Computed values

crystal  system  method  remark  result
dried amorphous SiO2, with strained, exposed Si and 1.4 free OH per nm²  reaction O-H* + Ru(tmm)(CO)3 → O-Ru(CO)3(tmm·H)* (Ru(tmm)(CO)3 = tricarbonyl(trimethylenemethane)ruthenium) at a full inhibitor layer of aniline (bound by aniline → C6H6N* + H*; 1.4 per nm²), less one molecule per cell,, 1.45 nm² cell, gas at 10 Pa  transition-state theory on ωB97M-V//r2SCAN+rVV10  not checked against measurements; one patch of a glass that a learned potential made; the slab has a lower form; with estimated vibrations  Arrhenius Ea of the reaction from the adsorbed state at 250 °C 1.24 eV; log10(k/s⁻¹) from the adsorbed state at 250 °C 0.6; log10 of the backward rate constant (s⁻¹) at 250 °C -1.9; log10 of the site-normalised forward rate (s⁻¹) at 250 °C, reverse step neglected -7.0
beta-Si3N4 (0001) with 6.0 OH and 6.0 NH groups per nm²  reaction O-H* + MoO2Br2 → O-MoO2Br* + HBr, 1.50 nm² cell, gas at 10 Pa  transition-state theory on rev-vdW-DF2//r2SCAN+rVV10  this method missed its lab check on sticking probabilities; the slab has a lower form  Arrhenius Ea of the reaction from the adsorbed state at 250 °C 0.87 eV; log10(k/s⁻¹) from the adsorbed state at 250 °C 5.2; log10 of the backward rate constant (s⁻¹) at 250 °C 9.3; log10 of the reaction probability per impingement at T = 250 °C -7.4